r²SCAN+rVV10 run on Hf11N12 (space group R-3m, rhombohedral) finished: formation energy per atom = -1.93 eV/atom
HSE06 run on HfOSe (space group P213, cubic) finished: calculated band gap E_g = 3.40 eV
r2SCAN run on Al3ReO6 (space group R-3), (10-17) surface finished: surface formation energy = 1.61 J/m^2
r2SCAN run on ZnMgGeSeBrCl3 (space group Pm, monoclinic) finished: magnetization M = 0.00 μB per atom
r2SCAN run on SnPtCa (space group Pnma, orthorhombic) finished: magnetization M = 0.00 μB per atom
r2SCAN run on Rb2Zn2ThSeS4 (space group C2/m) finished: bulk elastic modulus = 26 GPa
r2SCAN run on Fe2YbGe2 (space group I4/mmm, tetragonal) finished: largest atomic magnetic moment = 2.81 μB, J_s = 0.77 T, Fermi-level spin polarization magnitude = 46 %, FM stabilisation energy against the most favourable competing order = 9 meV per magnetic atom
r2SCAN run on Sc7Hg2B12 (space group P-3m1) finished: atomic volume = 11.7 Å3/atom
r2SCAN run on Al7Hf2NaSi (space group P4/nmm, tetragonal) finished: E_compound − E_competing phases = 5 meV/atom, total density of states (TDOS) at E_F = 0.22 per eV per atom
r2SCAN run on RbWF6 (rubidium hexafluorotungstate(V)) (space group R-3, rhombohedral) (remark: the magnetic order is undecided) finished: largest atomic magnetic moment = 0.43 μB, J_s = 0.09 T, FM stabilisation energy against the most favourable competing order = 0.0 meV per magnetic atom
r2SCAN run on Zr3Pb2C2 (space group R-3m) (remark: with spin-orbit coupling) finished: E_compound − E_competing phases = 81 meV/atom
r2SCAN run on Th2Al8La5SrO24 (space group P-4m2, tetragonal) finished: magnetization M = 0.00 μB per atom